{"formula": "Ba5CaAu4", "sg": "C2/m", "xc": "r2SCAN", "elastic constant C44 [GPa]": 10.8, "elastic constant C55 [GPa]": 7.6, "elastic constant C66 [GPa]": 8.0, "elastic constant C15 [GPa]": 3.5, "elastic constant C25 [GPa]": -1.5, "elastic constant C35 [GPa]": -0.9}
{"formula": "La2GeS5", "sg": "P21/c", "xc": "r²SCAN+rVV10", "elastic constant C46 [GPa]": -4.7}
{"formula": "Sr5As2OSe", "sg": "Cmc21", "xc": "r²SCAN+rVV10", "elastic constant C11 [GPa]": 89.5, "elastic constant C12 [GPa]": 33.8, "elastic constant C13 [GPa]": 34.9, "elastic constant C22 [GPa]": 55.6, "elastic constant C23 [GPa]": 24.8, "elastic constant C33 [GPa]": 51.0}
{"formula": "triclinic C4N3Na", "sg": "P-1, No. 2", "xc": "r2SCAN", "elastic constant C24 [GPa]": 3.8, "elastic constant C25 [GPa]": -1.4, "elastic constant C26 [GPa]": 11.0, "elastic constant C34 [GPa]": 5.0, "elastic constant C35 [GPa]": -4.1, "elastic constant C36 [GPa]": 7.9}
{"formula": "orthorhombic NiO6Ta2", "sg": "Pbcn, No. 60", "xc": "r²SCAN+U", "elastic constant C11 [GPa]": 249, "elastic constant C12 [GPa]": 131, "elastic constant C13 [GPa]": 132, "elastic constant C22 [GPa]": 256, "elastic constant C23 [GPa]": 106, "elastic constant C33 [GPa]": 312}
{"formula": "Ni4Au2Si7", "sg": "C2/m", "xc": "r2SCAN", "elastic constant C44 [GPa]": 81.7, "elastic constant C55 [GPa]": 78.4, "elastic constant C66 [GPa]": 47.6, "elastic constant C15 [GPa]": -12.6, "elastic constant C25 [GPa]": -22.1, "elastic constant C35 [GPa]": 31.3}
{"formula": "tetragonal MnSi2VY", "sg": "I-4m2, No. 119", "xc": "r2SCAN", "elastic constant C11 [GPa]": 141, "elastic constant C12 [GPa]": 92.9, "elastic constant C13 [GPa]": 59.2, "elastic constant C33 [GPa]": 222, "elastic constant C44 [GPa]": 80.9, "elastic constant C66 [GPa]": 80.9}
{"formula": "triclinic Al4Cu7Ga", "sg": "P-1, No. 2", "xc": "r2SCAN", "elastic constant C24 [GPa]": -1.7, "elastic constant C25 [GPa]": 10.7, "elastic constant C26 [GPa]": -2.1, "elastic constant C34 [GPa]": -0.6, "elastic constant C35 [GPa]": -0.4, "elastic constant C36 [GPa]": -4.3}
{"formula": "rhombohedral MoNb2Se4Te2", "sg": "R3m, No. 160", "xc": "r²SCAN+rVV10", "elastic constant C11 [GPa]": 142, "elastic constant C12 [GPa]": 44.1, "elastic constant C13 [GPa]": 11.3, "elastic constant C33 [GPa]": 44.0, "elastic constant C44 [GPa]": 11.6, "elastic constant C14 [GPa]": 1.5}
{"formula": "monoclinic Ba8IrPt2", "sg": "C2/m, No. 12", "xc": "r2SCAN", "elastic constant C44 [GPa]": 9.8, "elastic constant C55 [GPa]": 11.1, "elastic constant C66 [GPa]": 10.1, "elastic constant C15 [GPa]": 1.3, "elastic constant C25 [GPa]": 1.2, "elastic constant C35 [GPa]": 1.4}
{"formula": "monoclinic Ca8In2Sn", "sg": "C2/m, No. 12", "xc": "r2SCAN", "elastic constant C44 [GPa]": 26.4, "elastic constant C55 [GPa]": 10.8, "elastic constant C66 [GPa]": 22.9, "elastic constant C15 [GPa]": -6.8, "elastic constant C25 [GPa]": -0.4, "elastic constant C35 [GPa]": 1.4}
{"formula": "ScAg8Zn2", "sg": "C2/m", "xc": "r2SCAN", "elastic constant C46 [GPa]": 1.3}
{"formula": "Ca7GeN6", "sg": "Pbcn", "xc": "r2SCAN", "elastic constant C11 [GPa]": 140, "elastic constant C12 [GPa]": 36.0, "elastic constant C13 [GPa]": 64.3, "elastic constant C22 [GPa]": 178, "elastic constant C23 [GPa]": 41.4, "elastic constant C33 [GPa]": 154}
{"formula": "Ca2YScTe4", "sg": "P2/m", "xc": "r²SCAN+rVV10", "elastic constant C44 [GPa]": 46.5, "elastic constant C55 [GPa]": 46.5, "elastic constant C66 [GPa]": 34.0, "elastic constant C15 [GPa]": -18.5, "elastic constant C25 [GPa]": 18.4, "elastic constant C35 [GPa]": -0.1}
{"formula": "marcasite-type RuSb2", "sg": "Pnnm, No. 58", "xc": "r2SCAN", "elastic constant C44 [GPa]": 53.4, "elastic constant C55 [GPa]": 102, "elastic constant C66 [GPa]": 123}
{"formula": "orthorhombic Ni2SnTb6", "sg": "Immm, No. 71", "xc": "r2SCAN", "elastic constant C44 [GPa]": 23.9, "elastic constant C55 [GPa]": 22.9, "elastic constant C66 [GPa]": 22.5}